At the HSE06 level, Ir2NiGe (Fmmm) shows a computed band gap of 0.00 eV.